Computed values

When gamma-TiCu (+3% biaxial strain in the (001) plane, other dimensions held) is calculated with GGA-PBEsol, the average nearest-neighbor distance is 2.621 Å, the min. Ti–1NN distance is 2.654 Å and the distance from Ti to its farthest first-shell neighbor is 3.170 Å.